Calculated properties

orthorhombic Ti3Ga2Sn (#65) by r²SCAN -> average atomic basin volume of titanium from Bader analysis 12.5 Å³, average atomic basin volume of gallium from Bader analysis 19.2 Å³, average atomic basin volume of tin from Bader analysis 24.2 Å³